We ran r²SCAN with HSE06's shift on melt-quenched amorphous Sb<sub>34</sub>Te<sub>66</sub> (remark: a learned potential made the glass) and found that its n (λ = 1550 nm) is 5.116. When melt-quenched amorphous Ge<sub>19</sub>S<sub>8</sub>Se<sub>73</sub> is calculated with r²SCAN with HSE06's shift (remark: a learned potential made the glass), the n (λ = 1550 nm) is 2.458.